Crystal; Case; Theory; Remark; (+4/+3) charge transition level above the VBM of amorphous InGa₃Zn₂O₈ [eV]; (+3/+2) charge transition level above the VBM of amorphous InGa₃Zn₂O₈ [eV]
N on O's site near the interface of amorphous HfO2 on amorphous InGa3Zn2O8; 1.1 Å into the amorphous HfO2 from interface 1, at a site bonded to 3 Hf; DFT (r2SCAN); "one site in one model; one charge is only metastable; includes a wider rearrangement of the stack; not converged with the cell's size; the same calculation in HSE06 missed its lab check"; 1.83; 1.74